When monoclinic NbSiCSn in Cm (external pressure of 0.5 GPa) is calculated with DFT (r2SCAN), the cell volume per atom is 16 Å3/atom.
When tetragonal Zr₂Ge₂TeO in P4mm (external pressure of 10 GPa) is calculated with DFT-PBE, the lattice constant a is 3.449 Å, the c is 8.787 Å, the density is 7.486 g/cm^3, the average nearest-neighbor distance is 2.575 Å, the shortest center-to-vertex distance in the Zr coordination polyhedron is 2.478 Å and the longest Zr bond length in the first coordination shell is 2.842 Å.
We ran MS2 on monoclinic HfMoO₄ in Pc and found that its average DOS within approximately ±0.4 eV of the Fermi level is 0.365 states/eV per atom.
When rhombohedral KTaS₃ in R3m is calculated with PET-OMAD-S (machine-learned potential) (remark: doubtful), the bulk modulus B is 86 GPa.